Calculated properties

formula & space group & method & result \\
\hline
Gd5Fe4Ni2In11 & Cmmm & PBE+U & net magnetization 1.3 Bohr magnetons per atom \\
TiPtSiP & P4/nmm & MACE-MPA-0 (machine-learned potential) & formation energy per atom -0.5 eV atom⁻¹ \\